First-principles data

LaCuS₂ (space group P2₁/c, no. 14), point defect Mg_La, at the defect's most favorable μ limit by r2SCAN with HSE06 band edges -> E_form (EF at midgap) 0.81 eV
ScNiSn (space group P-62m), dilute Al solute by DFT (r2SCAN) (remark: it replaces Sn; with a chemical potential of -0.47 eV for the replaced atom) -> solution energy referenced to the solute's elemental chemical potential -0.53 eV